Simulation summary

Q: What does rev-vdW-DF2 give for Ta(NH)Cl4* → TaCl4* + NH* on TaN(10-11) (ε phase, N-term.) (remark: the saddle has no imaginary mode on a rigid slab; the barrier may be too low, as DFT didn't follow the whole path)?
A: The length of the breaking Ta-N bond in the transition state is 3.15 angstrom.

Task: estimate the HSE06 on r²SCAN geometries result for a Zn atom (neighbours O at 1.96, 1.97 and 2.10 Å; nearest metal In at 2.96 Å; 5.23 Å from the defect) at an O vacancy holding one H (charge 0; as H on metal; the missing O was bonded to 2 In and 2 Zn; nearest metals In at 2.0 Å, Zn at 2.1 Å, Zn at 2.3 Å, In at 2.6 Å and Zn at 2.7 Å) in amorphous In-Zn-O with In:Zn = 1:3 (remark: a learned potential made the glass; it may ionize in a larger cell; this form is never the stable one in HSE06).
Answer: s contribution to the local spin moment in the PAW sphere 0.052 electrons, p-orbital spin population in the atom's PAW sphere 0.034 electrons and d contribution to the atomic spin moment inside the PAW sphere 0.009 electrons

Q: What does r²SCAN give for diffusion of the pair of substitutional Cl and a vacancy on Ni sites along the coincidence interface of NiAl(110) with Si-terminated 3C-SiC(111) (matched at 10:14 surface cells, rotated by 10.9°, SiC strained by 1.4% and -0.6%) (remark: this method missed its lab check; an idealized interface; a path might leave an antisite behind)?
A: The migration energy along [001] is 3.60 eV, the migration energy along [1-10] is 3.34 eV, the excess migration barrier over bulk for the easiest direction is 0.31 eV and the migration barrier in the easiest direction minus the bulk's, plus the segregation energy is -2.47 eV.

Q: What does r²SCAN+rVV10//rev-vdW-DF2 give for the dissociation of adsorbed (CH3)3CNH2 into adsorbed (CH3)3CNH and H on (CH3)3CN-precovered Mo(110) (2.9 (CH3)3CN per nm²) (1.75 nm² cell) (remark: the same calculation in rev-vdW-DF2 missed its lab check on clean surfaces' barriers)?
A: The barrier height from the adsorbed reactant to the transition state is 0.86 eV and the ETS relative to the gas-phase reactant is 0.30 eV.

Task: estimate the r²SCAN result for V_O + N near the interface of a-Al2O3 on bixbyite In2O3(001) (2.4 Å into the bixbyite In2O3 from interface 1) (remark: one site in one model; a metastable level in HSE06; includes a wider rearrangement of the stack; the same calculation in HSE06 missed its lab check).
Answer: +2/+1 thermodynamic transition level with respect to the VBM of bixbyite In2O3 0.93 eV

Q: What does r²SCAN+rVV10 give for the reaction CH4(g) + H* → CH3* + H2(g) (exchange with a surface group; the two bonds swap partners) at a surface Si atom on H-covered 4H-SiC(11-20) (1.07 nm² cell) (remark: its k-points omit Γ, so the gap may be too wide)?
A: The E_LUMO − E_vac of the slab after reaction, with any gaseous byproduct removed is -1.54 eV.

Task: estimate the HSE06 on r²SCAN+rVV10 geometries result for Pca2₁ HfO2:N (3.12% anion-site substitution, 1.56% of O sites vacant for charge compensation) ((001) film at 0% biaxial strain, Hf32O61N2 cell, uniform polarization reversal with the polar and spacer layers swapping roles).
Answer: calculated energy band gap (at the transition state) 5.00 eV

Q: What does r²SCAN give for a Zn atom (neighbours O at 1.92, 1.92 and 2.06 Å; H at 1.72 Å; nearest metal In at 2.80 Å; 1.72 Å from the defect) at an O vacancy with one H 2.2 Å away (charge -1; as H on metal; the missing O was bonded to 2 In and 1 Ga; the metals nearest to the vacant site are In at 1.4 Å, In at 1.9 Å, Ga at 2.9 Å, Zn at 3.0 Å and Ga at 3.1 Å) in amorphous InGaZnO4 of low density (5.53 g/cm³) (remark: such values missed their lab check; a learned potential made the glass; it may ionize in a larger cell; metals trap two of the electrons, and in HSE06 such forms are almost never as stable as charge +1)?
A: The zinc-67 quadrupolar coupling C_Q is -27.9 MHz and the EFG asymmetry parameter η is 0.59.

Q: What does HSE06 give for an O vacancy with added H near the interface of SiO2 on Si0.5Ge0.5(001) strained to Si (0.3 Å into the Si0.5Ge0.5 from interface 1) (remark: one site in one model; not checked against measurements)?
A: The Eb(H) at constant q = 0 (vs. free H atom, Eb > 0 means bound) is 1.71 eV, the E_bind(H) (relative to the isolated atom, εF at the VBM of Si0.5Ge0.5, positive if exothermic) is 2.04 eV, the Eb vs. free H atom (EF = Ev + Eg/2 in Si0.5Ge0.5, > 0 if bound) is 1.71 eV and the H binding energy Eb (free-atom reference, positive if bound, EF at the Si0.5Ge0.5 CBM) is 2.05 eV.

Task: estimate the PBEsol ΔSCF on r²SCAN+rVV10 geometries result for a surface Hf atom (bonded to 6 O, and to N of the adsorbate; 3.1 Å below the adsorbate-free surface's top heavy atom) beside the adsorbed product of the step O-H* + O-Hf(C5H5)(NMe2)2* → (O)2Hf(C5H5)(NMe2)* + HNMe2 (earlier: HfCp(NMe2)3 binds at O-H and loses NMe2 as HNMe2) on amorphous HfO2 with 6.7 OH groups/nm² (coverage 0.84 per nm²) (remark: its lab check passed, but had no case like this; one small patch, and a learned potential made the glass; the product may have lower forms; less sure for a transition metal in a compound).
Answer: Hf 4f7/2 core-level shift with respect to the substrate line 0.40 eV

Q: What does HSE06-D3(BJ)//r²SCAN+rVV10 give for the reaction H2O(g) → OH* + H* (dissociative adsorption; OH goes to the Ga atom and H to the P atom) at the two atoms of one dimer (bare Ga and bare P) on clean GaP(001)-2×4 with heterodimers (2.36 nm² cell) (remark: its k-points omit Γ, so the gap may be too wide)?
A: The calculated energy gap of the unreacted thin slab including surface states is 1.94 eV, the highest occupied level of the slab relative to the vacuum level before the reaction is -5.05 eV, the position of the initial slab's lowest empty electronic state relative to E_vac is -3.12 eV, the calculated thin-slab Eg at the TS including surface states is 1.95 eV and the calculated band gap of the thin slab with adsorbed products (surface states included) is 1.88 eV.

Task: estimate the transition-state theory with Eckart tunneling on PBE0-D3(BJ)//ωB97X-D3(BJ) result for the gas-phase addition MoO2Cl2 + SiCl(CH3)3 → MoO(Si(CH3)3(O))Cl3 (remark: not checked against measurements; may be far slower at low pressure).
Answer: log₁₀ of the rate coefficient in cm³ molecule⁻¹ s⁻¹ at 100 °C in the high-pressure limit -27.4, log₁₀ of the rate coefficient in cm³ molecule⁻¹ s⁻¹ at 200 °C in the high-pressure limit -24.9, log₁₀ of the rate coefficient in cm³ molecule⁻¹ s⁻¹ at 300 °C in the high-pressure limit -23.3 and log₁₀ of the rate coefficient in cm³ molecule⁻¹ s⁻¹ at 400 °C in the high-pressure limit -22.1

Task: estimate the RPBE on rescaled r²SCAN geometries result for a P interstitial defect in Ta2N (ditantalum nitride) (P-31m, #162) (P takes a site of N and pushes that atom out, under 1 bar each of PH3 and H2, if no compound forms) (remark: not checked against measurements; the lowest interstitial has a host atom off its site, which may take a high barrier to reach; in the undisturbed crystal it would dissolve less, bind to vacancies more strongly and perhaps move faster).
Answer: log10 of the phosphorus solubility (atoms per host atom) at 100 °C -32.4, log10 of the phosphorus solubility (atoms per host atom) at 400 °C -17.8 and log10 of the phosphorus solubility (atoms per host atom) at 800 °C -10.9

Q: What does r²SCAN ΔSCF on HSE06 geometries give for an added N atom (bonded to 1 O at 1.43 Å, 1 Si at 1.83 Å and 2 In at 2.12 to 2.13 Å; 1.9 Å into the amorphous InGaZnO4 from the interface) at an O vacancy with 2 N in place of 2 O beside it (charge +2; 1.1 Å into the amorphous InGaZnO4 from the interface) in a stack of a-SiO2-coated a-InGaZnO4 (remark: atoms' shifts narrowly missed their lab check; one small model of the interface; includes a wider rearrangement of the stack; an unsure alignment)?
A: The N 1s BE vs. amorphous InGaZnO4 VBM (calibrated to one measured line) is 397.35 eV.

Q: What does r²SCAN give for an O atom (bonded to 2 In and 1 Zn; 2.80 Å from the defect) at an O vacancy (charge +2; the missing O was bonded to 2 In, 1 Ga and 1 Zn; nearest metals Ga at 1.6 Å, Zn at 2.1 Å, In at 2.6 Å, In at 2.8 Å and Zn at 3.4 Å) in amorphous multicomponent oxide with In, Ga and Zn cations in a mole ratio of 2:1:2 (remark: not checked against measurements; a learned potential made the glass; without the cell's charged background, about 0.2 eV higher per unit of positive charge; with the core hole its sign may differ)?
A: The initial-state contribution to the O 1s binding energy shift from the average over O atoms in the defect-free film is -0.34 eV and the initial-state contribution to the O 1s binding energy shift, referenced to the same atom with no defect present is 0.34 eV.

Task: estimate the RPBE//rev-vdW-DF2 result for the reaction HI* → H* + I* on Ru/Si-terminated CsCl-type RuSi(110) precovered with 5.1 I per nm² (0.97 nm² cell) (remark: any barrier to entering the layer is left out).
Answer: ETS relative to the gas-phase reactant 0.64 eV

Q: What does PBEsol give for GB diffusion of Mg in the Σ5 (210)[001] symmetric tilt GB of fcc Rh (remark: the same calculation in r2SCAN missed its lab check)?
A: The diffusion barrier of the Mg_RhV_Rh pair along [001] is 1.86 eV, the diffusion barrier of the Mg_RhV_Rh pair along [1-20] is 2.20 eV, the Mg interstitial(cy) migration barrier along [001] is 1.32 eV and the Mg interstitial(cy) migration barrier along [1-20] is 1.72 eV.

Q: What does rev-vdW-DF2 give for a stack of two identically oriented BN monolayers gliding from the Ab Bc to the Ab Ca arrangement (at +2% biaxial strain, sites lettered from the bottom, anions in capitals) (remark: not checked against measurements)?
A: The interlayer shear strength is 271 MPa.

Q: What does ωB97M-V/SMD//B3LYP-D4 give for aqueous-phase scission of the molybdenum–oxygen bond in MoO2(OH)-OMoO2OH (a molecular model for MoO3) by the HF2⁻ ion (3 further explicit waters, etchant at 1 mol/L, a path on which the metal first binds the new group) (remark: this method missed its lab check; the change with temperature is unreliable; a lower path may exist; the metal has fewer neighbors than in many solids, so may react far more easily than its film; the metal may hold too few waters; ωB97M-V's barriers on metals are below measured ones; forms with a further bridge, which can be much lower, were left out)?
A: The activation free energy at 80 °C (largest rise from the reactants or any earlier minimum) is 27.8 kJ/mol and the log10(k_Eyring/s⁻¹) per bond at 80 °C with 1 mol/L etchant is 8.8.

Q: What does harmonic transition-state theory on optB88-vdW//rev-vdW-DF2 give for the reaction Co(tmeda)Cl* → Co(tmeda)* + Cl* on Co/Si-terminated CoSi2(110) (tmeda: tetramethylethylenediamine) (remark: the same calculation in rev-vdW-DF2 missed its lab check on barriers; only an estimate, as no saddle converged)?
A: The log10(kf/s⁻¹) at 200 °C is 10.9, the log10(kf/s⁻¹) at 300 °C is 11.2, the log10(kf/s⁻¹) at 400 °C is 11.4 and the log10 of the reverse rate coefficient in s⁻¹ per surface site at 300 °C, for unit coverages of the reacting species is 7.1.

Task: estimate the harmonic transition-state theory on RPBE//rev-vdW-DF2 result for MoI3(a) → MoI2(a) + I(a) on the Si-terminated (110) face of Mo5Si3 (remark: close to its periodic image, so may depend on the cell's size; the barrier may be too low, as DFT didn't follow the whole path).
Answer: log10(kf/s⁻¹) at 200 °C 8.1, log10(kf/s⁻¹) at 300 °C 8.8, log10(kf/s⁻¹) at 400 °C 9.3 and log10 of the reverse rate coefficient in s⁻¹ per surface site at 300 °C, for unit coverages of the reacting species 5.9

Task: estimate the RPBE//rev-vdW-DF2 result for NiCl2 on nickel-terminated δ-Ni2Si(100) (axes b < a < c) with a pre-existing hydrogen coverage of 11.5 atoms per nm² (1.05 nm² cell) (remark: the same calculation in rev-vdW-DF2 missed its lab check on clean surfaces).
Answer: binding energy to the surface (negative if bound) -1.44 eV and adsorption energy penalty vs. the clean surface (positive = weaker binding) 1.31 eV

Task: estimate the r²SCAN+rVV10//rev-vdW-DF2 result for the conversion of adsorbed N2H4 to 2 NH2 adsorbates on acac/Ir(111) at a surface ligand density of 3.1 nm⁻² (1.61 nm² cell, acac: acetylacetonate) (remark: the same calculation in rev-vdW-DF2 missed its lab check on clean surfaces' barriers; the layer rearranges into a lower form than its reference; the layer has a lower arrangement that the search missed; the search may have missed a lower arrangement of the layer).
Answer: reverse Ea relative to isolated adsorbed products 0.51 eV

Q: What does optB88-vdW on rev-vdW-DF2 geometries give for an ordered monolayer of the alkyne C20H38 (R-C≡CH → RCC* + ½ H2, R = octadecyl) on clean aluminum (111) surface (3.63 molecules per nm², 1 per cell) (remark: not checked against measurements; noisy by about 0.05 eV)?
A: The work function of the bare surface is 4.22 eV.